Simulation summary

Y$_2$Ag$_3$ [I4/mmm, #139] | PBEsol | V/N: 21.6 A^3/atom
CaCoMnGe$_2$ [I-4m2, #119] | r2SCAN (remark: doubtful) | V/N: 17.3 A^3/atom
ordered Sn$_{0.25}$Si$_{0.25}$Ge$_{0.5}$ [P3m1, #156], at 3 GPa | PBEsol+SOC | N(E) within ~0.2 eV of E$_F$: 0.115 states/eV per atom
Zr$_2$InN [R3m, #160] | PBEsol | bulk modulus B$_0$: 143 GPa